Within SCAN, ZrAg2In [P4mm] is found to have a N(E) within ~0.2 eV of E$_F$ of 0.552 states/eV per atom and a ⟨v$_F$⟩ of 4.854 10⁵ m/s.
CsRbIn$_2$Cl$_6$ [No. 8] was studied in HSE, where its calculated E$_g$ (direct) equals 4.219 eV.
Ta$_5$Hg [No. 123] (fixed Zr$_5$Hg cell) was studied in GGA-PBEsol, where its lowest zone-center optical phonon frequency (negative if imaginary) equals -30.25 1/cm.
Within r²SCAN, Li$_2$Ga$_2$Se$_3$Te [No. 5] (remark: without LO-TO splitting) is found to have a highest-frequency Γ mode without LO–TO splitting of 338 1/cm.
Rb$_2$LaBiS$_4$ [No. 10] (at a pressure of 4 GPa) was studied in HSE, where its calculated E$_g$ (direct) equals 2.982 eV.
SrMgCu$_2$Ga$_2$ [No. 164] (fixed SrMgAu$_2$Ga$_2$ cell) was studied in optB88-vdW, where its calculated E$_{gap}$ equals 0.0 eV.
Rb2NaNbO4 [I-42m] was studied in HSE (remark: doubtful), where its directionally averaged hole effective mass (harmonic mean) equals 2.752 m_0.
Within GGA-PBEsol, Ga$_5$Al$_2$P$_3$Sb$_4$ [No. 160] (biaxially strained by +3% in the (0001) plane) is found to have a lowest zone-center optical phonon frequency (negative if imaginary) of 29.55 1/cm.